Within rev-vdW-DF2//r2SCAN+rVV10, the reaction YCl2* + F* + SiCl4(g) → YCl3* + SiFCl3(g) at the added Y atom (originally bonded to 6 F) on YF3(010) slab with one more YF3 unit (cell area 1.66 nm²) (remark: not checked against measurements; a state may be metastable) is found to have a reaction energy of the ligand's uptake of -0.18 eV.

Within HSE06 on r2SCAN geometries, an O atom (bonded to 3 In and 1 Ga; 3.48 Å from the defect) at interstitial H (charge -1; as a hydroxyl; nearest metals Ga at 2.3 Å, Ga at 2.4 Å, In at 2.6 Å, In at 2.8 Å and Ga at 3.0 Å) in a-In-Ga-O (cation ratio In:Ga = 2:1) (remark: such values missed their lab check; a learned potential made the glass; it may ionize in a larger cell; metals trap two of the electrons, and in HSE06 such forms are almost never as stable as charge +1; includes a lasting rearrangement of the glass) is found to have a ¹⁷O C_Q of -3.23 MHz.

Within r2SCAN+rVV10, the etch step *RuF + *F → RuF2(g) (the Ru is an adatom, and takes F from the terrace) on RuAl(110) with 1.0 F per nm² on its terrace (cell area 1.00 nm²) (remark: not checked against measurements; r2SCAN+rVV10's magnetism here may be an artefact; the product is barely a minimum) is found to have an activation energy of the reverse reaction, measured from the adsorbed products of 0.02 eV.

Within optB88-vdW//rev-vdW-DF2, CH3CH2I* → CH3CHI* + H* on Rh(111) precovered with 1.3 hfac nm⁻² (1.57 nm² cell, hfac: hexafluoroacetylacetonate) (remark: not checked against measurements) is found to have a ΔE_rxn (species adsorbed separately) of 0.04 eV.

Within ωB97M-V/SMD//B3LYP-D4, the first intermediate (INT1) of the OH⁻-induced Si-Si bond cleavage in SiH2(SiH3)-SiH3 (silicon cluster model) in water (2 further explicit waters, etchant at 1 mol/L, associative path; at this point: adduct) is found to have a Si-Si Wiberg bond order (bond to the leaving group) of 0.96, an IAO-derived charge of the silicon center of 0.41 e, a charge of the departing Si atom in the intrinsic atomic orbital basis of 0.33 e and a Si-O Wiberg bond order (new bond) of 0.36.

Within B3LYP-D4/C-PCM with no outer waters, [Sc(SO4)2(H2O)4]− in water (pentagonal bipyramidal, singlet, ligand bound by 3 sulfuryl O; ligand, in any protonation state: sulfate) is found to have a shortest bond length from Sc to the ligand's sulfuryl O of 2.048 Å, a longest bond length from Sc to the ligand's sulfuryl O of 2.168 Å, a shortest Sc–O_w bond distance of 2.193 Å and a longest Sc–O(H2O) bond of 2.257 Å.

An O atom (in OH; bonded to H, and to 3 Ag of the surface) of the adsorbed product of the step H2O → OH* + H* (H2O dissociates at a bond to H) on bare Ag(111) (coverage 0.87 per nm²) was studied in RPBE ΔSCF on r2SCAN+rVV10 geometries (remark: the product may have lower forms), where its O 1s binding energy (referenced to the Fermi level, calibrated to one measured line) equals 530.17 eV.

Within r2SCAN, vacancy-mediated hafnium diffusion in cubic trimolybdenum silicide in Pm-3n (occupying the Mo lattice site, associated with a missing Mo atom) (remark: this method missed its lab check) is found to have a diffusion activation energy at constant vacancy concentration of 3.18 eV.

Within optB88-vdW//rev-vdW-DF2, the reaction HF* → F* + H* on Si-terminated PtSi(011) (axes b < a < c) precovered with 5.7 F per nm² (A = 1.58 nm²) (remark: the same calculation in rev-vdW-DF2 missed its lab check on clean surfaces' barriers; the surface itself rearranges; the layer rearranges into a lower form than its reference; counts from the reactant's rearranged layer; the top may be too high, as its layer is in a higher form than the reactant's) is found to have an energy barrier for the surface reaction from the adsorbed initial state of 1.19 eV.

Substitutional iron on the tin site in rutile tin dioxide in P4_2/mnm (defect charge -1, spin magnetic moment 5 μ_B) was studied in r2SCAN + T-matrix (remark: not checked against measurements; the defect's scattering is probably a little low; a charged defect's resonance can depend on the cell's size; leaves out scattering by the defect's spin or reorientation), where its lowest phonon scattering resonance frequency (sharp or broad) from phase-shift analysis equals 4.1 THz.

Within r2SCAN+rVV10, the reaction HCl(g) → HCl(surface, split or whole) on bare m-ZrO2(001) + 0.9 HCl(ads)/nm² in a rearranged geometry (cell area 1.07 nm²) (remark: not checked against measurements) is found to have a ΔE_r averaged over coverage from 0 to this value of -2.86 eV.

adsorbed H2O on Si/Ti-terminated Ti5Si3(0001) was studied in optB88-vdW//rev-vdW-DF2 (remark: the same calculation in rev-vdW-DF2 missed its lab check on binding energies; the program warned about an electronic state), where its harmonic Gibbs free energy of adsorption at 10 Pa and 200 °C equals 0.19 eV, its harmonic Gibbs free energy of adsorption at 10 Pa and 300 °C equals 0.41 eV and its harmonic Gibbs free energy of adsorption at 10 Pa and 400 °C equals 0.62 eV.

Within ωB97X-D3(BJ), the product complex of the gas-phase ligand exchange Cu(iPr-amd) + SiCl4 → CuCl + SiCl3N(C(CH3)(NCH(CH3)2))(CH(CH3)2) (singlet; iPr-amd: N,N'-diisopropylacetamidinate) is found to have a d(Si–N) for the bond formed by the reaction of 1.71 Å and a MBO(Si–N) for the bond formed during the reaction of 1.16.

a short-circuited Cr(111)/wurtzite AlN(0001)/Cr(111) capacitor (film: 8 cation layers, single domain, electrodes: BCC Cr strained to film, interfaces: abrupt) was studied in r2SCAN+rVV10 (remark: the same calculation in HSE06 missed its lab check; an electrode reconstructed), where its electron Schottky barrier height with polarization pointing away from the interface equals 2.22 eV, its φ_Bn at the interface where P points from the film into the electrode equals 2.63 eV, its hole SBH at the interface on the tail side of the polarization vector equals 2.72 eV and its hole injection barrier at the electrode to which the polarization points equals 2.31 eV.

Randomly placed Zr atoms on Si sites in orthorhombic nickel monosilicide in Pnma (Si-site fraction 24%, overall site fraction 12.0/100, no phonons, direction-averaged) was studied in LDA + Kubo-Greenwood on PBEsol geometries (remark: the lattice partly rebuilt itself on relaxing; a cell changed shape, which a film might not allow; not fully relaxed), where its ρ_0 equals 201 uOhm cm and its residual electrical resistivity normalized by defect concentration equals 17 μΩ cm per % of sites.

Within r2SCAN-D4//ωB97X-D3(BJ), the gas-phase abstraction Rh(cod)Cp + F → Rh(cyclo[CH2CH2CHCHCH2CHCHCH])Cp + HF (cod: 1,5-cyclooctadiene) (remark: the same calculation in ωB97M-V missed its lab check on activation energies) is found to have a Δ‡H at 298 K (doublet PES, referenced to separated reactants) of -159.6 kJ mol⁻¹.

the gas-phase dissociative ionization e⁻ + Mo(CO)5(SMe2) → Mo(CO)5 + Me2S⁺ + 2 e⁻ was studied in r2SCAN-D4//ωB97X-D3(BJ) (remark: not checked against measurements), where its thermochemical threshold E_th(0 K) equals 9.76 eV.

Within r2SCAN with a full core hole, an O atom (neighbours In at 2.08 Å (which has 5 O), In at 2.22 Å (5 O), In at 2.25 Å (5 O), In at 2.36 Å (6 O)) in a-In–Ga–Zn–O with cation ratio In:Ga:Zn = 10:1:1 (quenched sample no. 5, free of defects, convolved with a 1 eV broadening function, energies calibrated on the observed peak of ZnO) (remark: not checked against measurements; a learned potential made the glass) is found to have an O K-edge σ_abs at peak 1 of 3 of 1.18 Mb, an O K-edge absorption cross section at the 2nd of 3 peaks of 0.81 Mb and an O K-edge absorption cross section at the 3rd of 3 peaks of 0.58 Mb.

the gas-phase ligand-exchange reaction B(CH3)3 + GeH4 → BH(CH3)2 + GeH3CH3 was studied in ωB97M-V//ωB97X-D3(BJ) (remark: not checked against measurements), where its ΔH‡ (298 K, singlet path, vs. separated reactants) equals 139.7 kJ mol⁻¹.

Within r2SCAN+rVV10, the band of the antisymmetric In-C stretch of CH3 bonded to In (mixed with the bend of OH bonded to In and Si; one mode per cell) at the reacting site after the step O-SiMe3* + InMe3 → O-InMe2* + SiMe4 (earlier: SiMe3(NMe2) binds at O-H and loses NMe2 as HNMe2) on α-cristobalite SiO2(101) surface with 4.9 single silanol groups per nm² (simulation cell of 1.6 nm²) (remark: the product may have lower forms) is found to have an average length of the bonds undergoing the stretching vibration of 2.138 Å and an axial component of the bond's Cartesian interatomic force constant of 10.5 eV/Å².

Within RPBE on r2SCAN geometries, substitutional sodium on the nickel site in cubic nickel disilicide in Fm-3m (remark: not checked against measurements) is found to have a solution energy of Na relative to bulk Na and bulk Ni of 5.79 eV.

Interstitial Al in alpha-Al2O3 in R-3c (net spin 0 μB at charge +3 and 1 μB at charge +2) was studied in HISS (remark: one charge is never the lowest (negative U)), where its generalized coordinate change ΔQ, charge states +3/+2 equals 2.87 amu^½ Å and its ΔR_max between charge states +3 and +2 equals 0.30 Å.

interstitial Si near the interface of Si4O5N2 on Si(001) (a-Si4O5N2, 0.3 Å from interface 1, bonding 1 N + 3 Si (charge +2) / 1 O + 2 Si (charge -2)) was studied in HSE06 (remark: one site in one model; one charge is only metastable; includes a wider rearrangement of the stack; a charge may be bound only by the small cell; this method missed its lab check; includes rebonding), where its E − E_v of Si for the vertical -1 → 0 transition equals 0.96 eV, its E(q = 0, geometry of q = -1) − E(q = 0, relaxed geometry) equals 1.64 eV and its offset ΔQ of the potential energy minima in the configuration coordinate diagram, 0/-1 equals 15.5 amu^½ Å.

A Zn atom (bonded to 4 O at 1.86 to 2.01 Å) in amorphous In-Ga-Zn oxide (In:Ga:Zn = 1:3:2) (defect-free, quenched sample 6) was studied in HSE06 on r2SCAN geometries (remark: such values missed their lab check; a learned potential made the glass), where its C_Q (e²qQ/h) of ⁶⁷Zn equals -24.4 MHz.

A substitutional mercury impurity in cubic diamond (carbon) (charge +1, spin 3/2, about Td symmetry, nucleus: Hg with 4 C at 1.94 Å, part of the defect, 1.94 Å from the atom with the most spin) was studied in r2SCAN on HSE06 geometries (remark: the isotropic part lacks core polarization), where its isotropic ¹⁹⁹Hg hyperfine coupling a equals -1316 MHz and its anisotropic ¹⁹⁹Hg hyperfine constant b (A∥ = a + 2b) equals 0.00 MHz.

rhombohedral germanium telluride in R3m (polar rhombohedral structure, shear on the (0001) plane along [-12-10], other stress components relaxed) was studied in PBEsol (remark: past the peak, where the crystal may have given way), where its τ_true at shear strain γ = 2.2% equals 0.35 GPa.

hexagonal 2H-MoTe2 (P63/mmc) with Mo sites 3.12% occupied by Re (4.1×10²⁰ dopants/cm³) (layered bulk, q = 0 dopants in a periodic supercell, cell fixed at the host r2SCAN+rVV10 lattice, dopant site mm2, spin-orbit coupling not included) was studied in r2SCAN on r2SCAN+rVV10 geometries (remark: not checked against measurements; another form is close in energy, and other methods may prefer it), where its ΔE_V on doping (host-core aligned) equals -0.014 eV, its Bloch character retained by the valence band edge equals 96 %, its Re contribution to the valence band maximum equals 2.3 %, its VBM exchange splitting ΔE_ex (minority − majority) equals 0.031 eV, its shift of the conduction band minimum on doping, referenced to the host atomic cores equals -0.013 eV and its retained spectral weight at the conduction band minimum (CBM) equals 89 %.

Within r2SCAN on PBEsol geometries, randomly placed Cl atoms on W sites in W in Im-3m (6.0 per 100 lattice sites) (remark: many defects may have changed form on relaxing) is found to have a g(E_F), electronic density of states per atom at the Fermi level of 0.42 states/(eV atom).

4H-SiC:Se (P63mc, [Se] = 3.0×10²¹ cm⁻³, 6.25% of C sites) (neutral dopants periodically arranged on hexagonal sites (4 Si neighbors, symmetry 3m), undoped lattice constants from r2SCAN, SOC omitted) was studied in HSE06 on r2SCAN geometries (remark: not checked against measurements; the structure may be peculiar to so small a cell; another form is close in energy, and other methods may prefer it; the conduction band edge is ill-defined), where its doping-induced shift of the fourth-lowest level in the CB-edge splitting equals 0.309 eV and its relative spectral weight of the fourth-lowest level of the split CB edge equals 26 %.

Hydrogen at an interstitial site adjacent to oxygen at an interstitial site in zinc-blende SiGe in F-43m (atomically ordered alloy, net magnetization 0 μB/cell (q = +1), 1 μB/cell (q = 0), metastable structure at q = +1) was studied in HISS (remark: one charge is never the lowest (negative U)), where its generalized coordinate change ΔQ, charge states +1/0 equals 7.13 amu^½ Å and its ΔR_max between charge states +1 and 0 equals 1.13 Å.

Substitutional rhodium on the hafnium site in HZO in Pc (M_tot = 0 μ_B at q = -1, M_tot = 1 μ_B at q = -2) was studied in HISS, where its generalized coordinate change ΔQ, charge states -1/-2 equals 2.96 amu^½ Å and its ΔR_max between charge states -1 and -2 equals 0.34 Å.

The reaction Si-H* + SiH3(NMe2) → Si-SiH3* + HNMe2 (ligand exchange on a hydrogen-ended surface) on dimerized silicon (100)-(2×1) with one Si–H bond per dimer atom (simulation cell of area 1.18 nm²) was studied in r2SCAN+rVV10, where its length of the new Si-Si bond in the product equals 2.33 Å.